Computed values

monoclinic TlBiP2Se6 (P21/c, #14) | r2SCAN+rVV10 | number of 3p electrons per phosphorus atom in filled states 3.0 | number of 4p electrons per selenium atom in filled states 4.4 | Se 4p-band center vs. VBM (occupied states) -2.37 eV